DFT results

Within DD-PBE0 on HSE06 geometries, the complex formed by the Ga vacancy and Ge substituting for Ga in wurtzite gallium nitride (charge +1, spin 3/2, about C1 symmetry, nucleus: Ga with 4 N at 1.92 to 1.97 Å, 5.18 Å from the atom with the most spin) (remark: the ground state is unsure; the isotropic part lacks core polarization) is found to have a ⁶⁹Ga isotropic hyperfine coupling of -35.7 MHz and a Ga-69 dipolar hyperfine constant A_dip (A∥ = A_iso + 2A_dip) of -0.42 MHz.